DFT results

With PET-OMat-S (machine-learned potential), we obtain for 4H-silicon carbide (uniaxially strained by -2.4% along [0001], zero transverse strain) a strain energy Es of 10.55 meV per atom and a σ (uniaxial, tension positive) of -13.58 GPa.
Calculations on Pt3S2Se4 (space group P-3m1) (+0.75% uniaxial strain along [11-20]) with PBE+D3(BJ) yield a strain energy Es of 0.487 meV per atom and a σ (uniaxial, tension positive) of 1.075 GPa.
With MACE-MPA-0 (machine-learned potential), we obtain for Ti3CN2 (space group Immm) (+1.2% biaxial strain in the (010) plane) a strain energy Es of 5.442 meV per atom and a mean in-plane stress σ∥ (positive = tensile) of 7.271 GPa.
Calculations on ordered Cs3Cd0.5Zn0.5Br5 (space group No. 121) ((001) in-plane biaxial strain of +1%) with DFT (PBE) yield a strain energy Es of 0.176 meV per atom and a mean in-plane stress σ∥ (positive = tensile) of 0.101 GPa.